Simulation summary

Q: What does r2SCAN+rVV10 give for polar o-HfO2 co-doped on the cation sublattice with Mg (6.25%) and W (6.25%) (stress-free, one quasi-random Hf28Mg2W2O64 cell)?
A: The average Born effective charge of Mg is 2.36 e, the average Born effective charge of Hf is 5.22 e, the average Born effective charge of W is 6.58 e and the average Born effective charge of O is -2.56 e.

Task: estimate the HSE06 result for Li(Zr) in t-O2Zr (remark: this charge state isn't settled).
Answer: off-center displacement of Li (charge state +2) 0.59 Å

Task: estimate the r2SCAN result for the B(Ge)–Li(i) pair in Ge (at the measured lattice, charge 0, atom: B with 4 Ge at 2.15 to 2.19 Å and 1 Li at 2.29 Å, part of the defect).
Answer: ground-state partial charge on boron from Bader analysis -0.42 e

Task: estimate the r2SCAN+rVV10 result for the band of the bend of OH bonded to Si (mixed with the Si-O stretch of OH bonded to Si; the lower in wavenumber of 2 such; 3 modes per cell) at the reacting site after the step Hf-O-H* + TiCl4 → Hf-O-TiCl3* + HCl (earlier: HfCl4 binds at O-H and loses Cl as HCl, then H2O replaces the grafted group's Cl with OH, releasing HCl (three times)) on α-cristobalite SiO2(101) with a single-silanol density of 4.9 nm⁻² (1.6 nm² cell) (remark: the product may have lower forms).
Answer: weight of the assigned motion in the band 64 %